DFT (PBEsol) run on Ti5TaCo6, (010)-oriented film, about 12 Å thick ({110} on the underlying cubic axes), with Ni for the outermost Co finished: mean distance to the nearest neighbour = 2.462 Å, height between the outermost atoms = 10.71 Å, distance from a replaced site to the nearest atom of the rest of the film = 2.461 Å
DFT (PBEsol) run on Sr2Pt3Ga4Sn (P-4m2), K incorporated on the Sr sublattice, 1 in 8 finished: density of states within about 0.4 eV of the Fermi level = 0.459 states/eV per atom